DFT results

Within r²SCAN+rVV10//rev-vdW-DF2, the reaction Rh(hfac)(CO)2* + O* → Rh(hfac)(CO)* + CO2* on Rh(211) precovered with 5.6 O per nm² (1.78 nm² cell, hfac: hexafluoroacetylacetonate) (remark: the same calculation in rev-vdW-DF2 missed its lab check on clean surfaces' barriers; the barrier may be too high, as the path starts above the reactants' lowest state; the clean surface's value is doubtful; the barrier may be too low, as DFT didn't follow the whole path; the slab's lower magnetic state isn't used; it binds differently on the clean surface; the clean surface's cell may differ in width) is found to have a change in apparent activation energy relative to the clean surface, both measured from the gas phase of 2.74 eV. Within RPBE//rev-vdW-DF2, the reaction Ru(dmpd)2* + O* → Ru(CH3C(CH)CHC(CH2)CH3)(dmpd)* + OH* on Ru(0001) precovered with 7.5 O per nm² (1.59 nm² cell, dmpd: 2,4-dimethylpentadienyl) (remark: the clean surface's cell may differ in width) is found to have a change in apparent activation energy relative to the clean surface, both measured from the gas phase of 0.96 eV. the reaction chd* → cyclo[CH₂CHCHCHCHCH]* + H* on Mo(110) precovered with 10.7 F per nm² (1.12 nm² cell, chd: 1,3-cyclohexadiene) was studied in r²SCAN+rVV10//rev-vdW-DF2 (remark: the same calculation in rev-vdW-DF2 missed its lab check on clean surfaces' barriers; the layer has a lower arrangement that the search missed; the layer rearranges into a higher form than its reference, and a lower one may exist), where its change in apparent activation energy relative to the clean surface, both measured from the gas phase equals 0.45 eV. Within optB88-vdW//rev-vdW-DF2, N₂O(a) → N₂(a) + O(a) on the Ir(111) surface with a preadsorbed oxygen density of 9.7 atoms/nm² (slab area 1.03 × 10⁻¹⁴ cm² per cell) (remark: the same calculation in rev-vdW-DF2 missed its lab check on clean surfaces' barriers; the layer rearranges into a higher form than its reference, and a lower one may exist; the search may have missed a lower arrangement of the layer; it binds differently on the clean surface) is found to have a change in apparent activation energy relative to the clean surface, both measured from the gas phase of 1.08 eV. Within optB88-vdW//rev-vdW-DF2, the reaction SiCl₄* → SiCl₃* + Cl* on Si-terminated PtSi(011) (axes b < a < c) precovered with 17.7 Pt per nm² (slab area 1.58 × 10⁻¹⁴ cm² per cell) (remark: the same calculation in rev-vdW-DF2 missed its lab check on clean surfaces' barriers; the saddle is mainly another motion than the bond's breaking; it binds differently on the clean surface) is found to have a change in apparent activation energy relative to the clean surface, both measured from the gas phase of -0.52 eV. the reaction Nb(Cp)* → Nb(cyclo[CCHCHCHCH])* + H* on Si-terminated NbSi2(10-12) precovered with 15.6 Si per nm² (slab area 1.53 × 10⁻¹⁴ cm² per cell) was studied in optB88-vdW//rev-vdW-DF2 (remark: the same calculation in rev-vdW-DF2 missed its lab check on clean surfaces' barriers; the layer has a lower arrangement that the search missed; the saddle has no imaginary mode on a rigid slab; the surface itself rearranges; counts from the reactant's rearranged layer; the layer is metastable; the barrier may be too low, as DFT didn't follow the whole path; the saddle is mainly another motion than the bond's breaking), where its change in apparent activation energy relative to the clean surface, both measured from the gas phase equals 0.17 eV. Within rev-vdW-DF2, the reaction TaI5* → TaI4* + I* on Si-terminated TaSi2(10-12) precovered with 17.7 Ta per nm² (1.53 nm² cell) (remark: this method missed its lab check on clean surfaces' barriers; the layer has a lower arrangement that the search missed; the surface itself rearranges; the clean surface was searched harder than the layer; only an estimate, as no saddle converged; a reactant or product has no intact minimum; the clean surface's value is doubtful) is found to have a change in apparent activation energy relative to the clean surface, both measured from the gas phase of -5.26 eV. Within rev-vdW-DF2, the reaction Si2Cl6* → SiCl2SiCl3* + Cl* on Si-terminated tetragonal MoSi2(112) precovered with 3.0 (Cp) per nm² (slab area 1.65 × 10⁻¹⁴ cm² per cell) (remark: this method missed its lab check on clean surfaces' barriers; the layer rearranges into a higher form than its reference, and a lower one may exist; the search may have missed a lower arrangement of the layer; the clean surface's cell may differ in width; the clean surface's value is doubtful; it binds differently on the clean surface) is found to have a change in apparent activation energy relative to the clean surface, both measured from the gas phase of 0.66 eV. the reaction H2* → 2 H* on Si-terminated C54-TiSi2(111) precovered with 17.6 H per nm² (slab area 1.36 × 10⁻¹⁴ cm² per cell) was studied in optB88-vdW//rev-vdW-DF2 (remark: the same calculation in rev-vdW-DF2 missed its lab check on clean surfaces' barriers; the layer has a lower arrangement that the search missed; the barrier may be too high, as the path starts above the reactants' lowest state; the surface itself rearranges; the layer rearranges into a higher form than its reference, and a lower one may exist; the search may have missed a lower arrangement of the layer; may include a further rebuilding of the surface; DFT didn't follow the whole path; it binds differently on the clean surface), where its change in apparent activation energy relative to the clean surface, both measured from the gas phase equals 0.29 eV. the reaction SiH2I2* → SiH2I* + I* on Si-terminated tetragonal WSi2(112) precovered with 4.8 CH3 per nm² (1.24 nm² cell) was studied in rev-vdW-DF2 (remark: this method missed its lab check on clean surfaces' barriers; the barrier may be too high, as the path starts above the reactants' lowest state; the surface itself rearranges; the layer rearranges into a higher form than its reference, and a lower one may exist; it binds differently on the clean surface), where its change in apparent activation energy relative to the clean surface, both measured from the gas phase equals 1.39 eV. SiH₃CH₃* dissociation into SiH₂CH₃* and H* on Si-terminated Mo₃Si(110) with 8.9 preadsorbed Cl atoms per nm² (slab area 1.35 × 10⁻¹⁴ cm² per cell) was studied in RPBE//rev-vdW-DF2 (remark: the layer rearranges into a higher form than its reference, and a lower one may exist; only an estimate, as no saddle converged; it binds differently on the clean surface), where its change in apparent activation energy relative to the clean surface, both measured from the gas phase equals 2.50 eV. Within RPBE//rev-vdW-DF2, the reaction Ni(dmap)2* → Ni(CH3N(CH3)CH2C(CH3)O)(dmap)* + H* on Al/Ni-terminated NiAl(110) precovered with 1.2 dmap per nm² (1.64 nm² cell, dmap: 1-dimethylamino-2-propoxide) (remark: the layer has a lower arrangement that the search missed; the search may have missed a lower arrangement of the layer; the clean surface was searched harder than the layer) is found to have a change in apparent activation energy relative to the clean surface, both measured from the gas phase of 1.03 eV.